DFT results

We ran r2SCAN (VASP) on Ca_B at the (111) CTB in cubic BP [F-43m] (rotational twin, defect charge q = -1) and found that its d_min(Ca–P) at the site closest to the fault plane is 2.428 Å, its distance of the Ca atom from its nominal position when occupying the site nearest the fault plane is 0.63 Å, its shortest Ca–P bond length far from the fault is 2.436 Å and its off-center displacement of Ca far from the fault is 0.68 Å.